Simulation summary

Ir [Fm-3m, #225], freestanding 3.11-nm-thick (111)-oriented thin film, thickness: 14 atomic layers, top-side adsorbate: ordered O at 7.8 atoms/nm², temperature: 300 K, transport direction: [10-1] by PBEsol on rescaled r²SCAN geometries (remark: not checked against measurements) → ballistic conductance per width 57.6 G₀/nm, ballistic conductance per cross-sectional area 1.44 ×10¹⁵ S/m², ratio to the bulk's ballistic conductance per area 0.705, ratio to the bulk's conductivity (at the same constant relaxation time) 0.519, ratio to the clean film's ballistic conductance (along the same crystal direction) 0.821